* (100) Mg5Pt3 surface [#140], 10.2 Å thick layer: DFT (r2SCAN) mean distance to the nearest neighbour 2.638 Å, distance between the film's outermost nuclei 9.345 Å, shortest distance between two atoms 2.574 Å
* InLaSr, (10-10)-oriented film, ~10 Å thick, outermost La replaced by Nd: DFT (PBEsol) mean distance to the nearest neighbour 3.298 Å, height between the outermost atoms 8.345 Å, distance from a replaced site to the nearest atom of the rest of the film 3.267 Å
* HfPt2Au [P4/mmm], (110) surface, 4.9 Å film: DFT (r2SCAN) mean distance to the nearest neighbour 2.688 Å, distance between the film's outermost nuclei 2.932 Å, shortest distance between two atoms 2.630 Å
* (11-20) Ti surface [#166], 4.3 Å thick layer: DFT (r2SCAN) mean distance to the nearest neighbour 2.698 Å, distance between the film's outermost nuclei 2.731 Å, shortest distance between two atoms 2.679 Å
* (110) Ta4TiW5 surface [#123], 6.8 Å thick layer: DFT (r2SCAN) mean distance to the nearest neighbour 2.739 Å, distance between the film's outermost nuclei 4.512 Å, shortest distance between two atoms 2.690 Å
* (11-20) CoNiRu2 surface [#166], 6.5 Å thick layer: DFT (PBEsol) mean distance to the nearest neighbour 2.447 Å, distance between the film's outermost nuclei 4.961 Å, shortest distance between two atoms 2.398 Å
* ordered SnS0.25Se1.75 [#8], 2D slab, 2 layers thick: r2SCAN+D3(BJ) mean distance to the nearest neighbour 2.674 Å, height between the outermost atoms 9.450 Å, mean spacing of the layers 6.226 Å
* (010) CaO3 surface [#41], 9.1 Å thick layer: hybrid DFT (HSE06) mean distance to the nearest neighbour 1.660 Å, distance between the film's outermost nuclei 7.610 Å, shortest distance between two atoms 1.424 Å